Computed values

Compound	Symmetry	System	Method	Remark	Result
In₅PAsSb₃	R3m, no. 160	-	GGA-PBEsol	-	lowest q = 0 optical phonon frequency ν_opt (minus sign if imaginary) 24.38 cm-1
Zn2C	Pnnm	Pt substituting for Zn, 1 in 16	MACE-MPA-0 (machine-learned potential)	-	substitution energy -0.35 eV
SrPbTi₂O₆	P4mm, no. 99	chlorine replacing oxygen (4-fold site), 16.7% Cl	LDA+U	-	calculated HOMO-LUMO gap 0.894 eV
MgTi₂O₄	I4₁/amd, no. 141	neutral magnesium monovacancy, 28-atom cell, from the pure elements	r²SCAN	-	defect formation energy 1.68 eV
SnGeO4	Cmmm	(010) surface, 13.3 Å film	PW91	-	ionization potential (IP) 7.39 eV
InN (indium nitride)	-	film, in (112̄0) orientation,, about 7 Å thick, with Al for the outermost In	GGA-PBE	-	ionization potential (IP) 5.45 eV
MoSnS₄	P6̄m2, no. 187	bismuth replacing tin, 1 in 4	r²SCAN+rVV10	doubtful: it includes the strain energy of another functional's geometry	substitution energy 1.59 eV
CaCdS₂O₈	Amm2, no. 38	(010)-oriented surface, 10.4 Å film	HSE06@PBE	-	conduction band minimum below the vacuum level 3.34 eV